Simulation summary

r2SCAN+rVV10 predicts that the etch step (*Si)GeH2F + HCl(g) → *SiH + GeH2ClF(g) (HCl breaking the last Ge-Si back bond) on H-Si(111) surface with each top Si atom singly terminated (1.15 nm² cell) (remark: its k-points omit Γ, so the gap may be too wide) has a vacuum-referenced energy of the slab's lowest unoccupied state after reaction and desorption of any volatile product of -3.62 eV.